DFT results

monoclinic HfO<sub>2</sub>, O vacancy paired with substitutional Sc on the Hf site (V<sub>O</sub>–Sc<sub>Hf</sub>), charge +1, on the O site with 3 Hf at 2.04 to 2.14 Å, atom: O with 2 Hf at 2.00 to 2.10 Å and 1 Sc at 2.14 Å, 2.1 Å from the defect by r2SCAN meta-GGA -> Bader charge of O (ground state) -1.31 e, change in the Bader charge of O (from the perfect crystal) -0.02 e